Relaxed structures from a DFT study of the aqueous cleavage of the B-O bond of B(OH)2-OSi(OH)3 (a cluster model of borosilicate glass) by water; 4 further explicit waters

They can include metastable forms and fragments. Learned potentials proposed many of the starting structures.

The reactants' complex (1 B, 15 H, 11 O and 1 Si atoms, singlet), relaxed in B3LYP-D4 in a continuum of water:
28
pbc="F F F"
O 0.852 -0.395 2.506
Si 1.063 -0.262 0.901
O 2.675 -0.192 0.674
O 0.472 -1.531 0.049
O 0.3 1.093 0.395
B -0.133 1.77 -0.716
O 0.518 1.8 -1.91
O -1.315 2.466 -0.562
O 1.642 -2.14 -2.383
O -1.657 0.235 3.355
O -2.139 -1.555 -0.395
O 2.779 0.282 -2.014
O -3 0.675 0.904
H -0.046 -0.192 2.868
H 2.944 -0.02 -0.26
H -0.517 -1.561 -0.123
H 1.361 1.282 -1.956
H -1.599 2.932 -1.362
H 1.215 -2.035 -1.5
H 2.223 -2.911 -2.293
H -2.095 -0.467 3.864
H -2.554 0.577 1.773
H -2.32 -1.427 -1.339
H -1.666 1.01 3.94
H 3.512 0.552 -2.588
H 2.49 -0.619 -2.318
H -2.501 -0.743 0.051
H -2.503 1.379 0.441

The products' complex (1 B, 15 H, 11 O and 1 Si atoms, singlet), relaxed in B3LYP-D4 in a continuum of water:
28
pbc="F F F"
O 2.715 -0.198 -2.85
Si 1.917 0.149 -1.468
O 2.804 1.167 -0.545
O 0.543 0.896 -1.98
O 1.595 -1.247 -0.687
B -2.45 -0.802 -1.161
O -3.443 -1.756 -1.115
O -1.642 -0.726 -2.259
O -2.37 0.008 -0.053
O 0.93 -1.057 1.938
O -0.673 2.151 0.048
O 1.381 1.605 1.751
O -1.729 -1.32 2.302
H 3.451 -0.827 -2.815
H 2.422 1.416 0.332
H 0.113 1.504 -1.323
H -3.449 -2.325 -1.899
H -0.878 -0.107 -2.186
H -1.732 0.761 -0.083
H -2.048 -0.872 1.485
H 1.355 -1.22 0.275
H 1.421 -1.622 2.554
H -0.006 2.101 0.777
H -1.037 3.05 0.059
H 1.665 2.069 2.552
H 1.237 0.657 2.003
H -0.035 -1.224 2.115
H -2.057 -2.23 2.233

An intermediate (1 B, 15 H, 11 O and 1 Si atoms, singlet), relaxed in B3LYP-D4 in a continuum of water:
28
pbc="F F F"
O 0.962 0.555 2.676
Si 0.053 1.215 1.486
O -0.903 2.361 2.179
O 1.026 2.013 0.439
O -0.858 0.119 0.737
B -0.879 -0.964 -0.198
O -0.579 -2.222 0.46
O -2.127 -0.925 -0.933
O 0.269 -0.765 -1.286
O 1.624 -1.993 1.974
O -2.606 1.539 -1.991
O 0.062 1.742 -2.119
O 2.686 -1.076 -0.357
H 1.273 -0.372 2.529
H -1.502 2.081 2.887
H 0.734 2.051 -0.501
H -0.634 -2.981 -0.138
H -2.211 -1.65 -1.569
H 0.23 0.137 -1.722
H 1.214 -0.884 -0.934
H 1.843 -2.733 2.559
H 0.793 -2.237 1.485
H -3.007 2.086 -1.299
H -2.517 0.635 -1.59
H -0.931 1.819 -2.153
H 0.406 2.085 -2.958
H 2.499 -1.434 0.544
H 3.081 -0.203 -0.207

An intermediate (1 B, 15 H, 11 O and 1 Si atoms, singlet), relaxed in B3LYP-D4 in a continuum of water:
28
pbc="F F F"
O 0.348 3.244 -1.194
Si 0.779 1.669 -1.366
O 2.376 1.609 -1.733
O 0.042 0.953 -2.633
O 0.462 0.868 0.022
B -0.729 0.987 0.958
O -1.377 2.254 0.631
O -0.255 0.902 2.347
O 1.561 -1.41 0.438
O 0.254 -2.935 -1.148
O -1.663 -0.129 0.74
O 0.811 -1.501 2.88
O -1.576 -1.026 -1.757
H -0.391 3.311 -0.548
H 2.989 2.122 -1.185
H 0.097 -2.124 3.09
H -2.149 2.414 1.191
H 1.169 -0.481 0.237
H 1.281 -1.592 1.411
H -0.599 0.227 -2.418
H 1.067 -2.067 -0.185
H 0.77 -3.178 -1.932
H -1.719 -0.689 -0.824
H -1.398 -0.912 1.245
H 0.374 -0.606 2.797
H -0.456 -2.321 -1.473
H -2.454 -1.194 -2.131
H 0.385 1.602 2.539
